With DFT-r2SCAN, we obtain for BaPd<sub>2</sub>Au<sub>3</sub> (P6/mmm, #191) a reflectivity at 450 nm of 50 %, a reflectivity at 550 nm of 47 %, a reflectivity at 633 nm of 52 % and a reflectivity at 650 nm of 53 %.

With DFT-r2SCAN, we obtain for HfZrZn<sub>2</sub>Al (Amm2, #38) a reflectivity at 450 nm of 52 %, a reflectivity at 550 nm of 50 %, a reflectivity at 633 nm of 54 % and a reflectivity at 650 nm of 55 %.

Calculations on CaCuP<sub>2</sub> (Cmcm, #63) with DFT-r2SCAN yield a reflectivity at 450 nm of 37 %, a reflectivity at 550 nm of 44 %, a reflectivity at 633 nm of 52 % and a reflectivity at 650 nm of 54 %.

With DFT-r2SCAN, we obtain for LaAuIn (P-62m, #189) a reflectivity at 450 nm of 53 %, a reflectivity at 550 nm of 59 %, a reflectivity at 633 nm of 60 % and a reflectivity at 650 nm of 59 %.